Computed values

1. (211) cubic perovskite SrCoO3 surface (space group Pm-3m): DFT (r2SCAN) surface energy γ 0.88 J m-2
2. (010) HfZn3 surface (space group Cmcm): DFT (r2SCAN) surface energy γ 1.50 J m-2
3. (10-1) Mn2Fe5GaN8 surface (space group Cm): DFT (r2SCAN) surface energy γ 1.33 J m-2
4. (211) YVO4 surface (space group P4/nbm): DFT (r2SCAN) surface energy γ 0.79 J m-2
5. (001) Th4AuAs3 surface (space group I4/mmm): r2SCAN+rVV10 surface energy γ 1.10 J m-2
6. Mn16Be8AlSi23 (space group P4mm), (001) surface, no spin: DFT (r2SCAN) surface energy γ 2.46 J m-2
7. KSb (space group P21/c), (001) surface: DFT (r2SCAN) surface energy γ 0.19 J m-2
8. WNiBe (space group Pnma), (112) surface, no spin: DFT (r2SCAN) surface energy γ 3.20 J m-2